DFT results

Task: estimate the GGA-PBEsol result for AuNb2Ta3 (101) (#123) (d_slab = 12.6 Å).
Answer: work function 3.68 eV